| crystal | space group | case | method | remark | result |
|---|---|---|---|---|---|
| Mg3Cd5Se8 | Pm | As substituting for Se (site 6 of 6), 1 in 16 | r2SCAN | - | lattice parameter a 7.008 angstrom; lattice parameter b 8.652 angstrom; unit-cell parameter c 7.368 angstrom; average of the 4 shortest interatomic distances from the doping site 2.625 angstrom; ΔV/V (per-atom volumes) 0.223 % |
| AuIn$_2$Ni$_2$ | P4/mbm, tetragonal | (100) facet, d$_{slab}$ = 10.3 Å | HSE06 | - | work function Φ 4.15 eV |
| Ba$_3$Bi$_4$Sc$_2$ | C2/m, monoclinic | - | SevenNet-l3i5 (machine-learned potential) | - | heat of formation -0.76 eV atom⁻¹ |
| Hf$_3$N | P6$_3$22, hexagonal | neutral Ne$_\text{i}$, 24-atom cell, Hf-rich growth conditions | PET-OMat-S (machine-learned potential) | - | defect formation energy 1.73 eV |
| Br$_2$ORb$_4$ | I4/mmm, tetragonal | (100) facet, d$_{slab}$ = 13.5 Å | LDA | - | calculated band gap 0.45 eV |
| FeNi$_3$ | P4/nmm, tetragonal | Pd$_\text{Ni}$ (site 1 of 3), doped with 16.7% palladium | r2SCAN | - | DOS near E$_F$ (about ±0.4 eV) 1.042 states/eV per atom; near-E$_F$ spin polarization -71.07 %; total spin magnetic moment of the cell 9.708 μB; maximum local spin moment 2.951 μB |
| CaPdNiP2 | - | (100) film, around 8 angstroms thick, outermost calcium swapped out for strontium | HSE06 | - | work function Φ 3.50 eV |
| InMg$_3$Pd$_2$ | P4/mmm, tetragonal | - | HSE06 | - | DOS near E$_F$ (about ±0.2 eV) 0.302 states/eV per atom |
| Sc8Ge3BiTe4 | R-3m | Al substituting for Ge, 1 in 6 | r2SCAN | - | DOS near E$_F$ (about ±0.4 eV) 0.285 states/eV per atom |
| M'-YTaO4 | P2/c | Ru substituting for Ta, 1 in 4 | r2SCAN | doubtful: differences from other cells or methods may come from unequal k-meshes, smearings or other settings | maximum local spin moment 1.641 μB |
| HfPt3S8 | C2/m | Bi substituting for Pt (site 2 of 2), 1 in 9 | r²SCAN+D3(BJ) | - | ΔE$_{sub}$ 1.16 eV |
| Sr2NiPt5Ga8 | Imma | far pair | GAM | doubtful: it includes the strain energy of another functional's geometry | defect–defect interaction energy (negative if attractive) -0.009 eV |